- CaMgPb2P4 (I-4): r²SCAN+D3(BJ) (remark: doubtful: it includes the strain energy of another functional's geometry) formation energy -0.27 eV/atom
- HfTa2Pt2S10 (C2/m, #12), under an applied pressure of 1.5 GPa: rev-vdW-DF2 reflectance at 589 nm 37.27 %, refractive index at 589 nm 3.149, extinction coefficient at 589 nm 1.693, refractive index at 193 nm 2.223, extinction coefficient at 193 nm 1.588